Computed values

(110)-oriented zinc-blende gallium(III) arsenide surface, thickness t = 4.1 Å
functional: WC
calculated lowest direct band-gap energy E_dir: 1.841 eV
lab value: bulk GaAs (zincblende, F-43m): band gap = 1.4 eV

Hg2Zn2S3Se (space group P3m1), (11-20) surface, 4.1 Å film
functional: GGA-PBE
surface formation energy: 0.14 J m⁻²

Ge3N8Si3 (space group P31c), Al_Ge, substituted fraction x = 1/6
functional: GGA-PBEsol
remark: doubtful
total magnetic moment per cell: 0.499 μ_B
max. atomic spin moment ms: 0.140 μ_B

(11-20)-oriented layered α-lithium metaaluminate surface, thickness t = 5.6 Å
functional: GGA-PBE
ionization potential: 6.03 eV

(11-20)-oriented AsGa2N surface (space group P3m1), thickness t = 7.1 Å
functional: GGA-PBEsol
mean NN distance: 2.031 Å
film thickness t from the outermost nuclear positions: 6.647 Å
minimum interatomic distance: 1.864 Å

hafnium trisulfide (space group P2_1/m), atomically thin sheet, layer number N = 1
functional: PET-MAD-S 1.6 (machine-learned potential)
remark: doubtful: it includes the strain energy of another functional's geometry
E_f: -1.40 eV/atom

LaNbO8TaY (space group C2)
functional: GGA-PBEsol
reciprocal of the direction-averaged inverse hole effective mass: 1.832 m₀
mixing energy relative to LaYNb2O8 and LaYTa2O8 in the C2 structure: 0.335 meV atom⁻¹

titanium aluminide (space group P-6m2), N_i^0, 36-atom simulation cell, Ti-rich chemical potentials
functional: GGA-PBE
ΔEf: -1.72 eV